DFT results

Calculations on Se-site Cl (Cl_Se) (next to 2 Ga and 2 In) in ordered In1.5Ga1.5Se4 (space group No. 166) (sublattice concentration 1/16) with BEEF-vdW yield a density of states within about 0.4 eV of the Fermi level of 0.311 states/eV per atom.

With HSE06, we obtain for a neutral Bi interstitial in Ca2BiSb (space group R3m) (32-atom cell) a density of states within about 0.4 eV of the Fermi level of 0.214 states/eV per atom.

Calculations on the neutral Ba vacancy (V_Ba) (next to 10 Ba and 2 Ca) in ordered Ba0.875Ca0.125 (space group No. 225) (supercell size: 32 atoms) with rev-vdW-DF2 yield a density of states within about 0.4 eV of the Fermi level of 1.589 states/eV per atom.

Calculations on the (110) surface plane of PtAl3 (space group No. 62) (slab thickness = 7.6 Å) with PBEsol yield a work function of 4.26 eV.